First-principles data

Crystal; Symmetry; System; Theory; Remark; Result; expt.
TaNb3AsP3; Pmm2, #25; -; MACE-MPA-0 (machine-learned potential); without LO-TO splitting; highest zone-center phonon frequency 301 cm-1; -
Ni4N; P-43m, #215; -; r2SCAN meta-GGA; doubtful: it includes the strain energy of another functional's geometry; formation energy 0.20 eV/atom; -
Ir3ZnN; Pm-3m; -; PET-OMat-S (machine-learned potential); -; bulk modulus 238 GPa; -
GeBi2Te4; -; two-dimensional crystal, uniaxial strain of +1.6% in the sheet plane, transverse to the shortest primitive vector, no Poisson relaxation; HSE06@PBE; -; electron affinity 4.20 eV; -
K2TaNbO6; P4/mmm, #123; -; DFT (PBEsol); -; formation energy -2.70 eV/atom; -
HfNbO4; Pmn21, #31; -; PET-OMat-S (machine-learned potential); without LO-TO splitting; highest zone-center phonon frequency 765 cm-1; -
BaCaTi2O6; P4mm, #99; +2% equibiaxial strain in (001); DFT (PBE); -; "lattice constant a 5.643 Å; lattice constant c 4.081 Å; density 4.717 g/cm³; mean distance to the nearest neighbour 2.044 Å; shortest distance from Ca to its first shell of neighbours 2.417 Å; longest distance from Ca to its first shell of neighbours 2.417 Å"; -
In2TeS; Ima2; -; PET-MAD-S 1.6 (machine-learned potential); -; lowest optical phonon at the zone centre (negative if imaginary) -34.99 cm⁻¹; -
LaIrP; I41md, #109; -; DFT (PBEsol); -; density of states within about 0.2 eV of the Fermi level 0.621 states/eV per atom; -
In2PSb; P3m1, #156; P3m1-type order, 38% pairs of dissimilar atoms; DFT (PBE); -; energy relative to the P3m1 order with 25% unlike pairs 1.990 meV/atom; -
Sn2CSe6; C222, #21; -; PBEsol+D3(BJ); -; formation energy 0.38 eV/atom; -
BPO4; I222, #23; +1.5% uniaxial deformation along [100]; rSCAN; -; computed smallest direct gap 6.767 eV; -
YSc2InN4; R-3m, #166; -1.2% uniaxial deformation along [0001]; DFT (PBEsol); -; "lattice constant a 3.287 Å; lattice constant c 31.33 Å; density 5.941 g/cm³; mean distance to the nearest neighbour 2.279 Å; shortest distance from Y to its first shell of neighbours 2.367 Å; longest distance from Y to its first shell of neighbours 2.367 Å"; -
LiInBr4; Cmmm, #65; -; PBE+D3(BJ); -; formation energy -1.25 eV/atom; -
Cd5Zn2SSe6; R3m, #160; +4.5% equibiaxial strain in (10-10); DFT (PBEsol); -; computed smallest direct gap 0.212 eV; -
InGaS2; R3m, #160; lattice parameters set to InGaSe2 values; PBE+D3(BJ); without LO-TO splitting; highest zone-center phonon frequency 294 cm-1; -
MgIn3; Pm-3m; on the lattice of NaIn3; MACE-MPA-0 (machine-learned potential); -; "shear modulus (Hill average) 5.33 GPa; Young's modulus (Hill average) 14.94 GPa; elastic constant C11 33.49 GPa; elastic constant C12 21.36 GPa; elastic constant C44 4.89 GPa; Poisson's ratio (Hill average) 0.402"; -
Pb3Ge3WO12; R3, #146; -2% equibiaxial strain in (0001); DFT (PBEsol); -; "energy relative to the unstrained cell 2.242 meV/atom; mean in-plane stress, positive in tension -0.887 GPa"; -
hexagonal CrSi2; -; -1.2% uniaxial deformation along [0001]; optB88-vdW; -; computed band gap 0.42 eV; unstrained CrSi2 (P6222): band gap 0.3 eV (approximate)
Ta3N5; Imm2, #44; +3% equibiaxial strain in (001); DFT (PBEsol); -; "hole mass (harmonic mean over directions) 1.160 m_e; energy relative to the unstrained cell 32.35 meV/atom; mean in-plane stress, positive in tension 14.33 GPa"; -
GaSbAs2; R3m, #160; lattice parameters set to GaAlAs2 values; MACE-MPA-0 (machine-learned potential); -; lowest optical phonon at the zone centre (negative if imaginary) -33.77 cm⁻¹; -
Cd2Zn6S5Se3; P3m1, #156; -; DFT (PBE); doubtful: it includes the strain energy of another functional's geometry; formation energy -0.73 eV/atom; -
CdZn3O4; Amm2, #38; -; DFT (PBE); -; "density 5.734 g/cm³; mean distance to the nearest neighbour 2.026 Å; lattice constant a 3.346 Å; lattice constant b 6.748 Å; lattice constant c 9.555 Å; mean distance from the Cd site to its 4 nearest neighbours 2.185 Å"; -
Fe3Ni2; P4/mmm, #123; -1% equibiaxial strain in (001); DFT (PBEsol); -; computed band gap 0.00 eV; -
rutile ZnF2; P42/mnm; -3% uniaxial strain along [001]; GW (G0W0 from PBE); -; computed smallest direct gap 7.098 eV; unstrained ZnF2 (P42/mnm): band gap 7.0 eV
WNiAl3; I4mm, #107; at p = 5 GPa; DFT (PBE); -; "lattice constant a 3.096 Å; lattice constant c 14.36 Å; density 7.802 g/cm³; mean distance to the nearest neighbour 2.574 Å; shortest distance from Ni to its first shell of neighbours 2.501 Å; longest distance from Ni to its first shell of neighbours 3.096 Å"; -
NiPS3; C2/m, #12; (001) biaxial strain, ε∥ = +3%, ε⊥ = 0; vdW-DF-cx; -; net magnetic moment 0.00 μB/atom; -
WNi2Al; Fm-3m, #225; lattice parameters set to TiNi2Al values; PET-OMat-S (machine-learned potential); -; "shear modulus (Hill average) 44.74 GPa; Young's modulus (Hill average) 125.7 GPa; elastic constant C11 236.4 GPa; elastic constant C12 210.3 GPa; elastic constant C44 95.32 GPa; Poisson's ratio (Hill average) 0.404"; -
ZrGe2; Cmcm, #63; -; DFT (PBEsol); -; density of states within about 0.2 eV of the Fermi level 0.251 states/eV per atom; -
CoNiSi4; P4/mmm, #123; -; PET-OMat-S (machine-learned potential); -; lowest optical phonon at the zone centre (negative if imaginary) 161.9 cm⁻¹; -
Ge3S5Te; -; two-dimensional crystal, lattice parameters set to Hf3S5Te values; DFT (PBE); doubtful; work function 5.71 eV; -
Sc3Al2N5; R-3m, #166; -; PET-OMat-S (machine-learned potential); -; volume 10.3 Å³/atom; -